Calculated properties

crystal  space group  case  functional  remark  result
cubic indium germanate  -  under 1.5 GPa pressure  PBEsol  -  static dielectric constant 19.3
Sn₃HfF₁₀  No. 47  -  AM05  -  volume 13.3 Å³ per atom
Bi₃AsO₇  No. 2  biaxially strained by -1% in the (001) plane  LDA  -  electron effective mass 0.95 electron masses
Ge₂Al₂O₅  No. 164  in the unit cell of Ge₂Ga₂O₅  rVV10  -  electron effective mass 0.82 electron masses
TiNiSi  No. 216  -  MACE-MPA-0+D3(BJ) (machine-learned potential)  without LO-TO splitting  highest zone-center phonon 336 cm⁻¹
T-lanthanum cuprate  No. 139  biaxially strained by +1% in the (001) plane  PBE  -  strain normal to the (001) plane -0.820 %
rutile vanadium dioxide  No. 136  -  PBEsol  -  magnetic moment 0.33 μB per atom
In₂GeSiO₇  No. 8  +1.5% uniaxial strain parallel to [100]  PBEsol  -  volume 12.5 Å³ per atom
TaAgCo₂  No. 123  in the unit cell of TaRuCo₂  PBEsol  doubtful  density of states within about 0.2 eV of the Fermi level 0.291 states/eV per atom
8H-SiC  P63mc  -1.5% biaxial strain in the (0001) plane  PBE  -  strain normal to the (0001) plane 0.317 %
W₂MoO₉  No. 164  +1.6% uniaxial strain parallel to [0001]  PBEsol  -  energy relative to the unstrained cell 1.926 meV/atom; uniaxial stress, positive in tension 3.010 GPa
PtMoSe4  P2/m  -  LDA  -  density of states within about 0.2 eV of the Fermi level 0.597 states/eV per atom
SnSi2O6  C2  -  rigid-ion Morse (force field)  -  volume 14.8 Å³ per atom
BaTiO₂S  No. 123  -  PBEsol  -  volume 15.9 Å³ per atom
ordered ZnSe₀.₅Te₀.₅  No. 115  -  PBEsol  without LO-TO splitting  highest zone-center phonon 196 cm⁻¹
Cr₂MoO₉  No. 65  -  LDA  -  calculated band gap 0.00 eV